{"formula": "the reaction hfac* + H2O2* → Hhfac* + OOH* on Rh(111)", "case": "Hhfac: hexafluoroacetylacetone (enol), hfac: hexafluoroacetylacetonate", "xc": "rev-vdW-DF2", "remark": "this method missed its lab check; a lower minimum lies just before the saddle", "activation energy Ea (reference: reactants adsorbed separately) [eV]": 0.14}
{"formula": "H transfer from N2H4* to Me-amd* to form HMe-amd* and NH2NH* on Ru(10-15)", "case": "HMe-amd: N,N'-dimethylacetamidine, Me-amd: N,N'-dimethylacetamidinate", "xc": "optB88-vdW//rev-vdW-DF2", "remark": "the same calculation in rev-vdW-DF2 missed its lab check", "activation energy Ea (reference: reactants adsorbed separately) [eV]": 0.93}
{"formula": "the reaction MoH* + H* → Mo* + H2* on Mo/N-terminated β-Mo2N(001)", "xc": "rev-vdW-DF2", "remark": "this method missed its lab check; only an estimate, as no saddle converged", "activation energy Ea (reference: reactants adsorbed separately) [eV]": 1.01}
{"formula": "CH3N(CH2)CHCN(CH3)CH3* + O* -> CH3N(CH)CHCN(CH3)CH3* + OH* on Co (0001)", "xc": "RPBE//rev-vdW-DF2", "activation energy Ea (reference: reactants adsorbed separately) [eV]": 1.30}
{"formula": "reaction SiCl* + H* → HCl* + Si* on Si-terminated C49-TiSi2(021) (axes a < c < b)", "xc": "optB88-vdW//rev-vdW-DF2", "remark": "the same calculation in rev-vdW-DF2 missed its lab check", "activation energy Ea (reference: reactants adsorbed separately) [eV]": 1.70}
{"formula": "reaction ScCp2Cl* + Al* → ScCp2* + AlCl* on Al/Sc-terminated Al3Sc(111)", "xc": "RPBE//rev-vdW-DF2", "activation energy Ea (reference: reactants adsorbed separately) [eV]": 0.71}
{"formula": "reaction MoI4* + Si* → MoI3* + SiI* on Si-terminated hexagonal MoSi2(10-11)", "xc": "rev-vdW-DF2", "remark": "this method missed its lab check; the surface itself rearranges; a lower path, on which other bonds change too, may exist", "activation energy Ea (reference: reactants adsorbed separately) [eV]": 0.73}
{"formula": "reaction of MoCl* with H* forming Mo* and HCl* on Mo(321)", "xc": "optB88-vdW//rev-vdW-DF2", "remark": "the same calculation in rev-vdW-DF2 missed its lab check; probably too high; only an estimate, as no saddle converged; the top lies below the separated reactants or products", "activation energy Ea (reference: reactants adsorbed separately) [eV]": 2.40}
{"formula": "the reaction Ir(MeCp)(chd)* + O* → Ir(cyclo[C(CH2)CHCHCHCH])(chd)* + OH* on Ir(111)", "case": "chd: 1,3-cyclohexadiene", "xc": "r2SCAN+rVV10//rev-vdW-DF2", "remark": "the same calculation in rev-vdW-DF2 missed its lab check", "activation energy Ea (reference: reactants adsorbed separately) [eV]": 1.07}
{"formula": "reaction H2* + Br* → HBr* + H* on Al-terminated Al3Ti(110)", "xc": "RPBE//rev-vdW-DF2", "remark": "DFT didn't follow the whole path", "activation energy Ea (reference: reactants adsorbed separately) [eV]": 1.47}
{"formula": "step in which adsorbed AlH2 and adsorbed CuI react to give adsorbed AlH2I and adsorbed Cu on Al-terminated θ-CuAl2(001)", "xc": "optB88-vdW//rev-vdW-DF2", "remark": "the same calculation in rev-vdW-DF2 missed its lab check; the surface itself rearranges", "activation energy Ea (reference: reactants adsorbed separately) [eV]": 0.46}
{"formula": "the reaction NH* + O* → OH* + N* on Si-terminated Mo3Si(110)", "xc": "optB88-vdW//rev-vdW-DF2", "remark": "the same calculation in rev-vdW-DF2 missed its lab check", "activation energy Ea (reference: reactants adsorbed separately) [eV]": 0.76}
{"formula": "Ti(CH3)2 + H → Ti(CH3) + CH4 reaction with all species adsorbed on N/Ti-terminated TiN(100)", "xc": "optB88-vdW//rev-vdW-DF2", "remark": "the same calculation in rev-vdW-DF2 missed its lab check; a lower minimum lies just before the saddle; only an estimate, as no saddle converged", "activation energy Ea (reference: reactants adsorbed separately) [eV]": 0.52}
{"formula": "surface reaction NH2* + O* → NH* + OH* on the Si-terminated CoSi2(111) surface", "xc": "optB88-vdW//rev-vdW-DF2", "remark": "the same calculation in rev-vdW-DF2 missed its lab check; a lower minimum lies just before the saddle; the top lies below the separated reactants or products", "activation energy Ea (reference: reactants adsorbed separately) [eV]": 0.47}
{"formula": "acac* + N2H4* → Hacac* + NH2NH* on Ni(111)", "case": "Hacac: acetylacetone (enol), acac: acetylacetonate", "xc": "r2SCAN+rVV10//rev-vdW-DF2", "remark": "the same calculation in rev-vdW-DF2 missed its lab check", "activation energy Ea (reference: reactants adsorbed separately) [eV]": 0.59}
{"formula": "the reaction RhCl(PF3)2* + Al(CH3)2* → Al(CH3)2Cl* + Rh(PF3)2* on Al/Rh-terminated RhAl(110)", "xc": "RPBE//rev-vdW-DF2", "remark": "only an estimate, as no saddle converged; the top lies below the separated reactants or products", "activation energy Ea (reference: reactants adsorbed separately) [eV]": -0.34}
{"formula": "the reaction Si2H6* + Cl* → SiH3SiH2* + HCl* on Si-terminated tetragonal WSi2(112)", "xc": "r2SCAN+rVV10//rev-vdW-DF2", "remark": "the same calculation in rev-vdW-DF2 missed its lab check; a lower path, on which other bonds change too, may exist", "activation energy Ea (reference: reactants adsorbed separately) [eV]": 1.47}
{"formula": "the reaction Nb(CH3)3Cl2* + H* → Nb(CH3)3Cl* + HCl* on Si-terminated NbSi2(10-12)", "xc": "optB88-vdW//rev-vdW-DF2", "remark": "the same calculation in rev-vdW-DF2 missed its lab check; a lower path, on which other bonds change too, may exist", "activation energy Ea (reference: reactants adsorbed separately) [eV]": 1.82}
{"formula": "CH2C(N)CHO* + O* -> CH2C(N)CO* + OH* on Cu (111)", "xc": "rev-vdW-DF2", "remark": "this method missed its lab check", "activation energy Ea (reference: reactants adsorbed separately) [eV]": 1.34}
{"formula": "reaction Al(C2H5)3* + Ti(N(CH3)2)2Cl2* → Al(C2H5)3Cl* + Ti(N(CH3)2)2Cl* on Al-terminated γ-TiAl(110)", "xc": "optB88-vdW//rev-vdW-DF2", "remark": "the same calculation in rev-vdW-DF2 missed its lab check; close to its periodic image, so may depend on the cell's size; further bonds break past the saddle", "activation energy Ea (reference: reactants adsorbed separately) [eV]": 0.80}
{"formula": "surface reaction TaF2* + H* → TaF* + HF* on the Al-terminated Al3Ta(110) surface", "xc": "RPBE//rev-vdW-DF2", "remark": "the saddle is only one stage's, and another may be higher; DFT didn't follow the whole path", "activation energy Ea (reference: reactants adsorbed separately) [eV]": 1.93}
{"formula": "MoH(ads) + H(ads) → Mo(ads) + H2(ads) on Si-terminated Mo5Si3(110)", "xc": "rev-vdW-DF2", "remark": "this method missed its lab check; only an estimate, as no saddle converged; the top lies below the separated reactants or products", "activation energy Ea (reference: reactants adsorbed separately) [eV]": 1.00}
{"formula": "ε-TaN(10-11) surface reaction TaCl2(ad) + H(ad) → TaCl(ad) + HCl(ad) (N termination)", "xc": "rev-vdW-DF2", "remark": "this method missed its lab check; freeing the products takes more than this barrier; probably too high; only an estimate, as no saddle converged; a reactant or product has no intact minimum", "activation energy Ea (reference: reactants adsorbed separately) [eV]": 2.96}
{"formula": "the reaction RuO3(OH)* + H* → RuO3* + H2O* on Al-terminated RuAl(100)", "xc": "RPBE//rev-vdW-DF2", "remark": "a much lower path may exist; probably too high; only an estimate, as no saddle converged", "activation energy Ea (reference: reactants adsorbed separately) [eV]": 2.38}
{"formula": "the reaction Co(tmeda)Cl2* + AlH2* → Co(tmeda)Cl* + AlH2Cl* on Al/Co-terminated CoAl(110)", "case": "tmeda: tetramethylethylenediamine", "xc": "r2SCAN+rVV10//rev-vdW-DF2", "remark": "the same calculation in rev-vdW-DF2 missed its lab check; the energy of spin polarization is rev-vdW-DF2's; may be too high, as its change with spin is borrowed; only an estimate, as no saddle converged; the slab's lower magnetic state isn't used; further bonds break past the saddle", "activation energy Ea (reference: reactants adsorbed separately) [eV]": 0.87}